O diffusion along the metastable form of the coincidence interface of Mo(110) with two sheets of graphene, 16:22 coincidence cell, 6.2° rotation, graphene strained -0.1% and -2.6% / r2SCAN+rVV10 (remark: the same calculation in r2SCAN missed its lab check; an idealized interface; some host atoms leave their sites in the lowest form; the path in the bulk is nearly flat, and its top is unsure; the clean interface may be only metastable) / activation energy difference relative to bulk diffusion, along the easiest direction 1.82 eV / Q$_{gb}$,min − Q$_{bulk}$ + E$_{seg}$ -1.38 eV
Ru hopping along the coincidence-site interface of Rh(111) with Si-terminated cubic 3C-SiC(111), 4:3 surface unit cells, twist angle 30°, in-plane strain in SiC of 0.7% and 0.7% / PBEsol (remark: the same calculation in r2SCAN missed its lab check; an idealized interface; not relaxed in its magnetic state) / activation energy difference relative to bulk diffusion, along the easiest direction -0.66 eV / Q$_{gb}$,min − Q$_{bulk}$ + E$_{seg}$ -0.65 eV
Zr migration along the Σ5 (210)[001] symmetric tilt grain boundary in fcc Cu / r2SCAN (remark: this method missed its lab check; may depend on the cell's width) / activation energy difference relative to bulk diffusion, along the easiest direction 0.11 eV / Q$_{gb}$,min − Q$_{bulk}$ + E$_{seg}$ -1.39 eV
Mo diffusion along the (11$\bar{2}$3)[1$\bar{1}$00] symmetric tilt grain boundary in hcp Ru / PBEsol (remark: the same calculation in r2SCAN missed its lab check; may depend on the cell's width) / activation energy difference relative to bulk diffusion, along the easiest direction -2.71 eV / Q$_{gb}$,min − Q$_{bulk}$ + E$_{seg}$ -3.09 eV
Ru diffusion along the coincidence interface of Rh(111) with Ta-terminated WC-type TaN(0001), 16:13 surface unit cells, twist angle 13.9°, in-plane strain in TaN of 1.5% and 1.5% / PBEsol (remark: the same calculation in r2SCAN missed its lab check; an idealized interface; not relaxed in its magnetic state) / activation energy difference relative to bulk diffusion, along the easiest direction -1.12 eV / Q$_{gb}$,min − Q$_{bulk}$ + E$_{seg}$ -1.06 eV
Zn diffusion along the coincidence interface of Cu(111) with β-Si3N4(0001), matched at 9:1 surface cells, rotated by 0°, Si3N4 strained by -0.3% and -0.3% / PBEsol (remark: the same calculation in r2SCAN missed its lab check; an idealized interface; may depend on the cell's width) / activation energy difference relative to bulk diffusion, along the easiest direction -0.22 eV / Q$_{gb}$,min − Q$_{bulk}$ + E$_{seg}$ -0.35 eV
O diffusion along the coincidence interface of Mo(110) with N-terminated WC-type TaN(0001), 15:14 surface unit cells, twist angle 0.4°, in-plane strain in TaN of 1.4% and -0.7% / PBEsol (remark: the same calculation in r2SCAN missed its lab check; an idealized interface; metastable, as the host can rebuild around the defect; the path in the bulk is nearly flat, and its top is unsure) / activation energy difference relative to bulk diffusion, along the easiest direction 1.86 eV / Q$_{gb}$,min − Q$_{bulk}$ + E$_{seg}$ -0.30 eV